At the DFT (PBEsol) level, YMoN3 (#63) (remark: doubtful) shows a mean clamped-ion dielectric constant of 9.791, a direction-averaged lattice contribution to the thermal conductivity at 300 K of 14.58 W m⁻¹ K⁻¹, a κl,avg (300 K, no isotope scattering) of 14.82 W m⁻¹ K⁻¹ and an isotropically averaged refractive index n(λ → ∞) of 3.129.